Simulation summary

Crystal, Space group, System, Functional, Remark, Result
NbAu2, P6/mmm, "chromium dopant on a niobium site, 1 out of 9", HISS, -, density of states within about 0.4 eV of the Fermi level 0.272 states/eV per atom; spin polarisation near the Fermi level 0.93 %; net spin moment of the cell 4.185 μB; largest spin moment on one atom 4.116 μB
HfTi5NbN7, Imm2, "molybdenum dopant on a titanium site (site 5 of 5), doped with 20% molybdenum", r2SCAN, -, lattice constant a 3.037 Å; lattice constant b 4.356 Å; lattice constant c 21.36 Å; mean distance from the doped site to its 6 nearest neighbours 2.179 Å; change in volume per atom 0.807 %
Sc5AuCu4, P4/mmm, -, PET-OMAD-S (machine-learned potential), -, elastic constant C44 54.43 GPa; Poisson's ratio (Hill average) 0.308; longitudinal speed of sound in a polycrystal 4.746 km/s; transverse speed of sound in a polycrystal 2.498 km/s; elastic Debye temperature 323.4 K
AcPtI, -, two-dimensional (2D) nanosheet, PBEsol, -, electron affinity 4.01 eV
NbCu2, P6/mmm, -, r2SCAN, doubtful, density of states within about 0.4 eV of the Fermi level 0.302 states/eV per atom
BeZn4Se3Te2, Imm2, "(100) surface plane, 6.1-Å-thick slab", LDA, -, ionization potential 5.52 eV
BaSrPt, P3m1, -, SevenNet-0 (machine-learned potential), -, elastic constant C11 24.26 GPa; elastic constant C12 7.10 GPa; elastic constant C13 3.46 GPa; elastic constant C33 12.04 GPa; elastic constant C44 -0.04 GPa
Ti4Co7Ge6, Im-3m, "antimony dopant on a germanium site, doped with 16.7% antimony", r2SCAN, -, lattice constant a 7.676 Å; mean distance from the doped site to its 5 nearest neighbours 2.501 Å; change in volume per atom 3.394 %
PdNi6, R-3m, "(11-20) surface plane, 6.3-Å-thick slab", LDA, -, work function 4.69 eV
HfTe5, Cm, "two-dimensional (2D) nanosheet, 1L", HSE06+D3, -, cleavage energy 0.22 J/m2
orthorhombic CV2, -, "(001) surface plane, 7.5-Å-thick slab", SevenNet-l3i5 (machine-learned potential), -, surface energy 3.64 J/m2
Ba2AuO2Br, R-3m, "(11-20) surface plane, 6.4-Å-thick slab", SCAN+rVV10, doubtful: it includes the strain energy of another functional's geometry, surface energy 0.61 J/m2
WMoSi2, P4mm, "neutral molybdenum vacancy defect, 32 atoms per supercell, pure elements as reference", PBEsol, -, formation energy 3.78 eV
LiAg2SbS4, I-4, "neutral sulfur vacancy defect, supercell size: 32 atoms", B1WC, -, theoretical widest gap near the Fermi level 1.748 eV; theoretical gap between filled and empty levels 1.748 eV
delta′-NbN, -, "selenium dopant on a nitrogen site, 1 out of 18", r2SCAN, -, substitution energy 5.67 eV
Ga3Bi, P4mm, "In substituting for Bi, 1 in 8", optB88-vdW, -, density of states within about 0.4 eV of the Fermi level 0.425 states/eV per atom
HfZrCuSi4, Cmcm, "(001) surface, 9.1 Å film", MACE-MPA-0 (machine-learned potential), -, surface energy 1.84 J/m2
Ba4As, Pm-3m, -, PBEsol, -, density of states within about 0.4 eV of the Fermi level 1.368 states/eV per atom; shear modulus (Hill average) 9.17 GPa; Young's modulus (Hill average) 23.34 GPa; elastic constant C11 40.20 GPa; elastic constant C12 5.49 GPa; elastic constant C44 5.81 GPa
TaMn4Ru, F-43m, "Ag substituting for Ru, 1 in 4", r2SCAN, "doubtful: the average over energy may be far from the value at the Fermi level itself, and can even change the other way", density of states within about 0.4 eV of the Fermi level 1.183 states/eV per atom
Ba5Zn6, P-6m2, -, PET-OMat-S (machine-learned potential), -, volume 32.1 Å³/atom
Pt3Pd4Au, C2/m, "neutral Pd-on-Au antisite, 32-atom cell", PBEsol, -, density of states within about 0.4 eV of the Fermi level 1.531 states/eV per atom
IrBi2, C2/m, "(110) surface, 7.8 Å film", HISS, -, work function 4.62 eV
VS, P-6m2, -, r2SCAN, -, lattice constant a 3.142 Å; lattice constant c 3.070 Å
Y3BiO3, P-1, "sulfur dopant on an oxygen site (site 3 of 3), 1 out of 12", HSE06, -, theoretical widest gap near the Fermi level 0.740 eV; theoretical gap between filled and empty levels 0.740 eV
Mo9NiSi6, C2, "neutral molybdenum vacancy defect (6-fold site), supercell size: 32 atoms", r2SCAN, -, mean outward shift of the defect site's first shell of neighbours -0.216 Å; largest shift of a host atom 0.283 Å
Cr2Ti4TaNbN8, C2/m, -, r2SCAN-L, -, density of states within about 0.4 eV of the Fermi level 0.519 states/eV per atom; spin polarisation near the Fermi level 10.20 %; largest spin moment on one atom 2.309 μB
ZnGa2O4, I41/amd, "Ag substituting for Ga, 1 in 8", r2SCAN, -, net spin moment of the cell 2 μB; largest spin moment on one atom 0.734 μB
InAu, Pm-3m, -, HSE06, doubtful: it includes the strain energy of another functional's geometry, energy of mixing from Au and In in the Im-3m structure -90.83 meV/atom
MgAg2SiS4, I-42m, "neutral Mg-on-Si antisite, 32-atom cell, from the pure elements", PBEsol, doubtful, formation energy 0.96 eV
SrYPd2, Pm, -, revTPSS, -, density of states within about 0.4 eV of the Fermi level 0.541 states/eV per atom
BaPb2S3, P-3m1, -, PBEsol, -, formation energy -1.08 eV/atom
LaN2, Fm-3m, -, r2SCAN, -, density of states within about 0.2 eV of the Fermi level 1.393 states/eV per atom; mean Fermi velocity 3.020 10⁵ m/s